DFT results

WMoN2 (P-3m1) (+1% biaxial strain in the (0001) plane) was studied in PBEsol, where its volume per atom equals 10 Å3/atom.
TaWMo$_{2}$N$_{4}$ (No. 156) was studied in r2SCAN+rVV10, where its calculated band gap E$_{g}$ equals 0.0 eV.